DFT results

## NiCu3 in C2/m, +0.75% biaxial strain in the (001) plane
MACE-MPA-0 (machine-learned potential) results
energy relative to the unstrained cell: 0.670 meV/atom
mean in-plane stress, positive in tension: 1.214 GPa